{"compound": "BN adsorbed on Ir(211)", "method": "RPBE//rev-vdW-DF2", "remark": "the same calculation in rev-vdW-DF2 missed its lab check", "formation energy referenced to gas-phase BH3, NH3 and H2 [eV]": -1.33}
{"compound": "SiH2Br2 on clean Cu(111)", "system": "coverage 1.14 per nm², reacted: split into SiH2Br (on Cu) and Br (on Cu), 1 Br-Si bond opened", "method": "r2SCAN+rVV10", "remark": "this method missed its lab check; other products may be lower", "reactive chemisorption energy, gas-phase reference (negative = exothermic) [eV]": -1.81}
{"compound": "Te-substituted Ge (Fd-3m, dopant site fraction 3.12%, dopant density 1.4×10²¹ cm⁻³)", "system": "neutral dopants in a periodic supercell, undoped r2SCAN lattice parameters, without SOC, CBM taken at L", "method": "LAK on r2SCAN geometries", "remark": "the same calculation in HSE06 missed its lab check", "calculated change in the gap between the host-like VBM and CBM on doping [eV]": -0.021}
{"compound": "gas-phase dissociative ionization e⁻ + Cu(hfac)(vtms) → Cu(vtms) + hfac⁺ (rearranged) + 2 e⁻", "system": "hfac: hexafluoroacetylacetonato, vtms: vinyltrimethylsilane", "method": "B2GP-PLYP-D3(BJ)//ωB97X-D3(BJ)", "remark": "not checked against measurements", "0 K thermochemical threshold energy [eV]": 15.48}